First-principles data

rev-vdW-DF2 gives Ta(CH2)(CH3)2Cl2(ads) → Ta(CH3)2Cl2(ads) + CH2(ads) on TaSi2(10-12) with Si termination (remark: the barrier may be far too high, as the path may not begin at the reactant's lowest pose) a breaking Ta-C bond distance at the TS of 2.66 angstrom, a modulus of the imaginary harmonic frequency of the transition structure on a rigid slab of 224 cm-1, a transition-state net Bader charge of the adsorbate of -1.29 e and a ZPVE correction to the forward barrier height of 0.02 eV.
rev-vdW-DF2 predicts that the decomposition of adsorbed Ta(CH3C(CH2)CH3)F4 into adsorbed TaF4 and adsorbed CH3C(CH2)CH3 on the Al-terminated (110) surface of Al3Ta (remark: the barrier may be too low, as DFT didn't follow the whole path) has a breaking Ta-C bond distance at the TS of 3.32 angstrom, a modulus of the imaginary harmonic frequency of the transition structure on a rigid slab of 44 cm-1, a transition-state net Bader charge of the adsorbate of -2.54 e and a ZPVE correction to the forward barrier height of -0.03 eV.
rev-vdW-DF2 gives the reaction Ta(CO)* → Ta* + CO* on N-terminated ε-TaN(10-11) a breaking Ta-C bond distance at the TS of 3.25 angstrom, a modulus of the imaginary harmonic frequency of the transition structure on a rigid slab of 53 cm-1, a transition-state net Bader charge of the adsorbate of 0.21 e and a ZPVE correction to the forward barrier height of -0.02 eV.